First-principles data

Crystal; Space group; Method; Result
BSe; R-3m; HSE06 hybrid DFT; calculated band gap 2.6 eV
pyrochlore lanthanum zirconate; -; r2SCAN meta-GGA; lattice thermal conductivity in r2SCAN at 300 K in the best direction 2.35 W/(m K)